Computed values

TaAsP (Cm) by PET-MAD-S 1.6 (machine-learned potential) → Voigt–Reuss–Hill shear modulus 88.24 GPa, aggregate Young's modulus Y (VRH) 217.6 GPa, highest Γ-point phonon frequency of the simulation cell 391.2 cm⁻¹
ScGa3O6 (R3) by MACE-MPA-0 (machine-learned potential) → Voigt–Reuss–Hill shear modulus 68.99 GPa, aggregate Young's modulus Y (VRH) 177.9 GPa, highest Γ-point phonon frequency of the simulation cell 634.8 cm⁻¹, excess enthalpy over a mechanical mixture of R-3 Sc2O3 and R-3 Ga2O3 42.67 meV/atom, VRH Poisson's ratio 0.289, polycrystalline longitudinal sound velocity 6.582 km s⁻¹
ordered Na0.5Li0.5Ta0.5Nb0.5O3 (R3) by SevenNet-l3i5 (machine-learned potential) → Voigt–Reuss–Hill shear modulus 48.26 GPa, aggregate Young's modulus Y (VRH) 124.2 GPa, single-crystal elastic constant C11 172.1 GPa, single-crystal elastic constant C12 51.33 GPa, single-crystal elastic constant C13 59.69 GPa, single-crystal elastic constant C33 189.6 GPa
ordered In0.5Al0.5As0.125P0.375Sb0.5 (R3m) by SevenNet-l3i5+D3(BJ) (machine-learned potential) → Voigt–Reuss–Hill shear modulus 23.43 GPa, aggregate Young's modulus Y (VRH) 61.65 GPa, single-crystal elastic constant C11 87.11 GPa, single-crystal elastic constant C12 37.49 GPa, single-crystal elastic constant C13 37.18 GPa, single-crystal elastic constant C33 105.9 GPa
ordered In0.75Ga0.25P0.5Sb0.5 (Fmm2) by DFT-PBEsol (remark: doubtful) → Voigt–Reuss–Hill shear modulus 26.88 GPa, aggregate Young's modulus Y (VRH) 69.33 GPa, VRH Poisson's ratio 0.290, empirical Vickers hardness estimate 4.058 GPa, polycrystalline longitudinal sound velocity 4.144 km s⁻¹, polycrystalline transverse sound velocity 2.255 km s⁻¹
BaScGeSi (Amm2) by MACE-MPA-0 (machine-learned potential) → Voigt–Reuss–Hill shear modulus 20.49 GPa, aggregate Young's modulus Y (VRH) 52.13 GPa, VRH Poisson's ratio 0.272, polycrystalline longitudinal sound velocity 3.893 km s⁻¹, polycrystalline transverse sound velocity 2.178 km s⁻¹, elastic Debye temperature θD 240.0 K
Cu2ScGaO4 (P-3m1) by SevenNet-0 (machine-learned potential) → Voigt–Reuss–Hill shear modulus 37.61 GPa, aggregate Young's modulus Y (VRH) 103.3 GPa, single-crystal elastic constant C11 178.6 GPa, single-crystal elastic constant C12 82.15 GPa, single-crystal elastic constant C13 97.85 GPa, single-crystal elastic constant C33 393.4 GPa
Au2In3Sn (R3m) by PET-OMAD-S (machine-learned potential) → Voigt–Reuss–Hill shear modulus 12.15 GPa, aggregate Young's modulus Y (VRH) 34.38 GPa, single-crystal elastic constant C11 83.46 GPa, single-crystal elastic constant C12 59.67 GPa, single-crystal elastic constant C13 59.74 GPa, single-crystal elastic constant C33 83.72 GPa